Calculated properties

hybrid DFT (HSE06) gives ZrO2 (polar orthorhombic, No. 29) doped with Sc and Nb on 3.12% and 3.12% of the cation sites respectively (unstressed, disorder represented by a single Zr30ScNbO64 quasirandom cell) (remark: not checked against measurements) a unit-cell dimension a of 5.264 Å, a unit-cell parameter b of 5.049 Å and a unit-cell edge c of 5.077 Å.

r2SCAN+rVV10 gives orthorhombic Pca2₁ Hf0.5Zr0.5O2 ((001) film, biaxial strain ε = 0%, one quasi-random cation arrangement in a Hf16Zr16O64 cell) (remark: not checked against measurements) a unit-cell dimension a of 5.250 Å, a unit-cell parameter b of 5.040 Å and a unit-cell edge c of 5.063 Å.

DFT (PBEsol) gives SrTiO3 perovskite ((110) film at +0.5% biaxial strain, space group Cc, pseudocubic axes a ≤ b) (remark: not checked against measurements) a length of lattice vector a of 3.895 Å, a b lattice parameter of 3.895 Å, a cell parameter along the c axis of 3.912 Å, a volume per f.u. of 59.36 Å³, an average inter-octahedral bond angle at the shared anions of 170.1 ° and a maximum deviation of the cell angles from 90° of 0.5 °.

Experiment gives Zr (P63/mmc) a = 3.23, c = 5.15 Å (hcp, polycrystal, 97.6% purity, textured). DFT (r2SCAN) gives alpha-Zr a length of lattice vector a of 3.245 Å and a unit-cell edge length c of 5.154 Å.